First-principles data

r2SCAN+rVV10 run on polar o-phase (Pca21) HfO2 (100) film with 6 layers of metal ions and vacuum on both sides, polar along c, each face carrying 2 NH3 per 25 Å² surface cell (remark: not checked against measurements; it may have no barrier to the lower form; only metastable) finished: percent change in the distance between cation planes 1 and 2 with respect to the bulk (counting inward from each surface and averaging the two) = 4.4 %, percent change in the distance between cation planes 2 and 3 with respect to the bulk (counting inward from each surface and averaging the two) = 1.3 %, percent change in the distance between cation planes 3 and 4 with respect to the bulk (counting inward from each surface and averaging the two) = 0.7 %
r2SCAN+rVV10 run on substrate-free Hf0.5Zr0.5O2 film 5 cation layers thick, cut parallel to the (211) plane of the antipolar Pbca crystal, alternating Hf/Zr planes, 2 F substituting for each of 4 O per 90 Å² per side, indexed to a 10.0 × 5.2 × 5.1 Å cell (remark: not checked against measurements) finished: bulk-referenced out-of-plane strain between cation planes 1 and 2 (labeled from the higher-vacuum-level side) = 0.0 %, bulk-referenced out-of-plane strain between cation planes 2 and 3 (labeled from the higher-vacuum-level side) = -0.1 %, bulk-referenced out-of-plane strain between cation planes 3 and 4 (labeled from the higher-vacuum-level side) = -0.1 %, bulk-referenced out-of-plane strain between cation planes 4 and 5 (labeled from the higher-vacuum-level side) = 0.0 %